Computed values

compound  system  functional  remark  mean static electronic polarizability [Å³]
gaseous SiH(NMe2)2  name: bis(dimethylamido)hydridosilicon  ωB97M-V without VV10//ωB97X-D3(BJ)  not checked against measurements  15.5
gaseous SiClI  name: chloroiodosilylene  ωB97M-V without VV10//ωB97X-D3(BJ)  not checked against measurements  12.0
gaseous TeOF4  name: tetrafluorooxotellurium  ωB97M-V without VV10//ωB97X-D3(BJ)  not checked against measurements  6.28
gaseous Au(PMe3)  name: (trimethylphosphine)gold  ωB97M-V without VV10//ωB97X-D3(BJ)  not checked against measurements  17.3
gaseous Ti(CH2SiMe3)Cl3  name: trichloro(trimethylsilylmethyl)titanium  ωB97M-V without VV10//ωB97X-D3(BJ)  not checked against measurements  23.0
gaseous IrCp(CO)(CNMe)  name: carbonyl(cyclopentadienyl)(methyl isocyanide)iridium  ωB97M-V without VV10//ωB97X-D3(BJ)  not checked against measurements  21.1
gaseous WCl4  name: tungsten tetrachloride  ωB97M-V without VV10//ωB97X-D3(BJ)  not checked against measurements  15.3
gaseous VOCl2  name: dichlorooxovanadium  ωB97M-V without VV10//ωB97X-D3(BJ)  not checked against measurements  9.38
gaseous SiCl3(NH2)  name: aminotrichlorosilane  ωB97M-V without VV10//ωB97X-D3(BJ)  not checked against measurements  10.8
gaseous Mo(NtBu)F2  name: (tert-butylimido)difluoromolybdenum  ωB97M-V without VV10//ωB97X-D3(BJ)  not checked against measurements  14.6
gaseous SiMe2F(NHSiMe3)  name: fluorodimethyl(trimethylsilylamino)silane  ωB97M-V without VV10//ωB97X-D3(BJ)  not checked against measurements  17.6
gaseous CoCl2(OMe2)  name: dichloro(dimethyl ether)cobalt  ωB97M-V without VV10//ωB97X-D3(BJ)  not checked against measurements  12.9
gaseous Si(NMe2)3(OEt)  name: tris(dimethylamino)(ethoxy)silane  ωB97M-V without VV10//ωB97X-D3(BJ)  not checked against measurements  22.7
gaseous SiH(NMe2)3  name: tris(dimethylamino)silane (3DMAS)  ωB97M-V without VV10//ωB97X-D3(BJ)  not checked against measurements  19.0
gaseous Hf(OMe)2  name: dimethoxohafnium  ωB97M-V without VV10//ωB97X-D3(BJ)  not checked against measurements  16.3
gaseous MgCl(NMe2)  name: chloro(dimethylamido)magnesium  ωB97M-V without VV10//ωB97X-D3(BJ)  not checked against measurements  10.8
gaseous Mo(CO)5(PF3)  name: pentacarbonyl(trifluorophosphine)molybdenum  ωB97M-V without VV10//ωB97X-D3(BJ)  not checked against measurements  21.9
gaseous tBu  name: tert-butyl radical  ωB97M-V without VV10//ωB97X-D3(BJ)  not checked against measurements  8.14
gaseous RuI2  name: ruthenium diiodide  ωB97M-V without VV10//ωB97X-D3(BJ)  not checked against measurements  17.8
gaseous SnH3(NMe2)  name: (dimethylamido)trihydridotin  ωB97M-V without VV10//ωB97X-D3(BJ)  not checked against measurements  11.5
gaseous NbBr3  name: niobium tribromide  ωB97M-V without VV10//ωB97X-D3(BJ)  not checked against measurements  17.3
gaseous Rh(OH)  name: hydroxorhodium  ωB97M-V without VV10//ωB97X-D3(BJ)  not checked against measurements  5.57
gaseous HfClBr3  name: tribromochlorohafnium  ωB97M-V without VV10//ωB97X-D3(BJ)  not checked against measurements  17.3
gaseous InCl2(OSiH3)  name: dichloro(siloxo)indium  ωB97M-V without VV10//ωB97X-D3(BJ)  not checked against measurements  13.5